- Pd2Si (P-62m), Nb on Si's site, the lowest of the inequivalent sites: PBEsol on r²SCAN geometries (remark: not checked against measurements) solution energy of Nb relative to bulk Nb and bulk Si 2.29 eV
- interstitial nickel impurity in amorphous hydrogenated silicon-rich nitride (SiN:H, 13% H), q = -1 e, Fermi level in mid-gap, arithmetic mean over the global-minimum sites of the cells: HSE06 on r²SCAN geometries (remark: not checked against measurements; the glass is a bond-switching model; charge or spin leaves the guest in some cells) solution energy relative to a free Ni atom -1.95 eV
- extra Ni atom in hydrogenated amorphous silicon carbide (SiC:H) with 42% H, q = +2 e, Fermi level in mid-gap, arithmetic mean over the global-minimum sites of the cells: r²SCAN (remark: not checked against measurements; the glass is a bond-switching model) solution energy referenced to bulk Ni 3.90 eV, solution energy relative to a free Ni atom -0.69 eV
- Mo₃Si (Pm3̄n, No. 223), Na incorporated on the Si sublattice: PBEsol on r²SCAN geometries (remark: not checked against measurements) solution energy of Na relative to bulk Na and bulk Si 4.98 eV